Computed values

Task: estimate the r2SCAN+rVV10 result for the reaction O-H* + Mo(NtBu)2(NMe2)2 → O-Mo(NtBu)2(NMe2)* + HNMe2 (Mo(NtBu)2(NMe2)2 = bis(tert-butylimido)bis(dimethylamido)molybdenum) on OH-terminated amorphous HfO2 (6.7 OH nm⁻²) (2.39 nm² of surface per supercell) (remark: this method missed its lab check on barriers; one patch of a glass that a learned potential made).
Answer: activation barrier (from the adsorbed state) 0.29 eV and transition-state energy (relative to the separated reactants) -1.41 eV